Formula  Symmetry  Functional  Highest zone-centre vibration of the computed cell [cm⁻¹]
Al3ScN4  Pm-3m, #221  PBEsol  701.0